Computed values

## hexagonal PtAuGa (P63/mmc)
MACE-MPA-0 (machine-learned potential) results
lowest optical phonon at the zone centre (negative if imaginary): -28.25 cm⁻¹

## YNi4Ge (Cmmm)
r²SCAN results
remark: without LO-TO splitting
highest zone-center phonon: 312 cm-1

## tetragonal ordered Al0.5Ga0.5Sb (P-4m2)
DD-RSH-CAM results
calculated band gap: 1.07 eV

## hexagonal Mg3Sr3As4P2 (P-62m)
GGA-PBEsol results
remark: doubtful: the cells may differ in a second way, such as a distortion that only some of them made, so their differences needn't come from the stated change
volume: 24.4 Å³/atom